Formula	Space group	System	Theory	Remark	Result
β-Si3N4	P63/m	N on Si's site, net spin 1 μB at charge 0 and 0 μB at charge -1, in a metastable form at charge 0	HISS	such values missed their lab check	free-to-bound emission linewidth at 0 K (electron capture in charge state 0) 0.72 eV; spectral width of the emission at T = 0 K (h⁺ capture, initial q = -1) 0.69 eV
monoclinic HfO2	-	Se_O, at the O site with 3 Hf neighbors (average distance 2.08 Å), spin moment 0 μB in the +4 charge state and 1 μB in the +3 charge state, with the +4 charge state in a metastable structure	HSE06	it has rearranged away from the named sites; one charge is never the lowest (negative U); such values missed their lab check	free-to-bound emission linewidth at 0 K (electron capture in charge state +4) 0.54 eV
4H-SiC	P63mc	Co on Si's site, on the hexagonal site of Si, net spin 1 μB at charge 0 and 2 μB at charge -1, in a metastable form at charge -1	HISS	such values missed their lab check	free-to-bound emission linewidth at 0 K (electron capture in charge state 0) 0.38 eV; spectral width of the emission at T = 0 K (h⁺ capture, initial q = -1) 0.37 eV
GaN	-	Sr_Ga, total spin moment of 2 μB in the +1 charge state and 1 μB in the 0 charge state	HISS	such values missed their lab check	free-to-bound emission linewidth at 0 K (electron capture in charge state +1) 0.41 eV